formula; symmetry; method; heat of formation [eV/atom]
Sn₈PbGe (tin lead germanide); P4/m, No. 83; GGA-PBEsol; 0.03
ZrSnC₂ (zirconium tin carbide); P3m1, No. 156; r²SCAN; 0.14
Mg₂HgCd₃S₃Te₃; P31m, No. 157; SevenNet-l3i5 (machine-learned potential); -0.63
ZnTl₂Se₄ (zinc thallium selenide); I4̄, No. 82; r²SCAN; -0.42